crystal  space group  functional  atomic volume [Å³ per atom]
triclinic AgHg2NpO6  P-1  r²SCAN+rVV10  14.8
K3La3TiS8  R-3m  r²SCAN+rVV10  28.7
triclinic C15H10Cl2N2O2  P-1  r²SCAN+rVV10  10.8
CsLiSnBr6  P312  r²SCAN+rVV10  36.8
hexagonal BaIr3Sn2  P6/mmm  r2SCAN  21.0
In2Ta3S6  R32  r2SCAN  22.4
cubic Mg3MnS4  P-43m  r2SCAN  22.5
tetragonal Ti2Zn3  I4/mmm  r2SCAN  15.0
monoclinic BaSr2BiO6  P2_1/c  r2SCAN  17.1
monoclinic CuCoMnSe3  P2_1/m  r²SCAN+rVV10  19.9
monoclinic Li3Ni(PO4)2  C2/m  r²SCAN+U  9.5
orthorhombic BaAg2TeSe4  I222  r²SCAN+rVV10  28.4
La2Rh2Cd  P4/mbm  r2SCAN  23.3
monoclinic Cs4NpCl7  C2/m  r²SCAN+rVV10  38.1
orthorhombic Ti3NiIr2InAl2  Amm2  r2SCAN  15.3
VNi6Sn  P4/mmm  r2SCAN  11.7